Calculated properties

Task: estimate the r2SCAN+U+rVV10 result for CdCoCl$_{4}$ (cadmium cobalt chloride) [No. 12].
Answer: average QTAIM atomic volume of Cd 15.6 Å^3, average QTAIM atomic volume of Co 10.8 Å^3 and average QTAIM atomic volume of Cl 27.6 Å^3

Task: estimate the DFT-r2SCAN result for NaRh6Si4 [P-6m2].
Answer: n(Rh 4d) per atom summed over filled states 8.4, rhodium 4d band centre (filled states only, Fermi level at zero) -2.74 eV, n(Si 3p) per atom summed over filled states 2.6 and silicon 3p band centre (filled states only, Fermi level at zero) -4.07 eV

Q: What does DFT-r2SCAN give for intermetallic Ca$_{4}$ZnIn$_{3}$ [No. 123]?
A: The partial DOS of Ca 3d states at E$_{F}$ per eV and Ca atom is 0.34, the partial DOS of Zn 3d states at E$_{F}$ per eV and Zn atom is 0.005, the partial DOS of In 5s states at E$_{F}$ per eV and In atom is 0.043 and the partial DOS of In 5p states at E$_{F}$ per eV and In atom is 0.46.

Q: What does DFT-r2SCAN give for YNbCo$_{4}$B$_{4}$ (yttrium niobium cobalt boride) [No. 123]?
A: The partial DOS of Y 4d states at E$_{F}$ per eV and Y atom is 0.41, the partial DOS of Nb 4d states at E$_{F}$ per eV and Nb atom is 1.17, the partial DOS of Co 3d states at E$_{F}$ per eV and Co atom is 0.85 and the partial DOS of B 2p states at E$_{F}$ per eV and B atom is 0.17.